{"formula": "Hf₂TaS₃Se₃", "sg": "P3m1", "case": "(0001) biaxial strain, ε_∥ = -3.6%, ε_⊥ = 0", "xc": "PBE+D3(BJ)", "average nearest-neighbor distance [Å]": 2.533, "smallest first-neighbour distance of selenium [Å]": 2.601, "largest Se–ligand distance in the first coordination shell [Å]": 2.633}
{"formula": "MnBi₂S₄", "case": "freestanding sheet, under an in-plane biaxial strain of +0.5%", "xc": "GGA-PBEsol", "average nearest-neighbor distance [Å]": 2.654, "thickness d from the bottommost to the topmost atom [Å]": 9.466, "smallest first-neighbour distance of sulfur [Å]": 2.601, "largest S–ligand distance in the first coordination shell [Å]": 2.694}
{"formula": "ordered Sc₀.₅Ga₀.₅N", "sg": "P4/mmm", "case": "fixed ScAlN₂ cell", "xc": "GGA-PBE", "average nearest-neighbor distance [Å]": 2.166, "avg. NN distance at the Ga site (6 neighbors) [Å]": 2.169}
{"formula": "ordered Ge₀.₅Si₀.₅O₂", "sg": "C222₁", "case": "fixed SnSiO₄ cell", "xc": "GGA-PBE", "average nearest-neighbor distance [Å]": 1.656, "avg. NN distance at the Ge site (4 neighbors) [Å]": 1.754}
{"formula": "AuCu I", "case": "(001) biaxial strain, ε_∥ = +1%, ε_⊥ = 0", "xc": "GGA-PBEsol", "average nearest-neighbor distance [Å]": 2.718, "smallest first-neighbour distance of gold [Å]": 2.718, "largest Au–ligand distance in the first coordination shell [Å]": 2.828}
{"formula": "ReTe₂", "case": "freestanding sheet", "xc": "GGA-PBEsol", "average nearest-neighbor distance [Å]": 2.676, "thickness d from the bottommost to the topmost atom [Å]": 3.295, "a [Å]": 3.653, "avg. NN distance at the Re site (6 neighbors) [Å]": 2.676}
{"formula": "Ga2SeS", "sg": "P-6m2", "case": "-2.4% uniaxial strain along [11-20], other dimensions held", "xc": "PBE+D3(BJ)", "average nearest-neighbor distance [Å]": 2.403, "smallest first-neighbour distance of gallium [Å]": 2.363, "largest Ga–ligand distance in the first coordination shell [Å]": 2.453}
{"formula": "Bi3Sb", "sg": "R3m", "case": "+1.5% biaxial strain in the (0001) plane, other dimensions held", "xc": "GGA-PBEsol", "average nearest-neighbor distance [Å]": 3.061, "smallest first-neighbour distance of antimony [Å]": 3.035, "largest Sb–ligand distance in the first coordination shell [Å]": 3.423}
{"formula": "In₃Al₃PAs₅", "sg": "Cm", "case": "under uniaxial strain of -4.5% in the [001] direction, other dimensions fixed", "xc": "GGA-PBEsol", "average nearest-neighbor distance [Å]": 2.447, "smallest first-neighbour distance of indium [Å]": 2.535, "largest In–ligand distance in the first coordination shell [Å]": 2.604}
{"formula": "AuI", "case": "freestanding sheet", "xc": "GGA-PBE", "remark": "doubtful", "average nearest-neighbor distance [Å]": 2.651, "a [Å]": 5.989, "cell parameter along the b axis [Å]": 6.791, "avg. NN distance at the I site (2 neighbors) [Å]": 2.651}
{"formula": "Hf3Ti4N7", "sg": "Immm", "case": "+2.4% shear strain between [100] and [010]", "xc": "GGA-PBE", "average nearest-neighbor distance [Å]": 2.159, "smallest first-neighbour distance of nitrogen [Å]": 2.127, "largest N–ligand distance in the first coordination shell [Å]": 2.265}
{"formula": "Sr₂AlTaO₆", "sg": "C2/m", "case": "under uniaxial strain of +3% in the [010] direction, other dimensions fixed", "xc": "GGA-PBEsol", "average nearest-neighbor distance [Å]": 2.098, "smallest first-neighbour distance of tantalum [Å]": 1.984, "largest Ta–ligand distance in the first coordination shell [Å]": 1.999}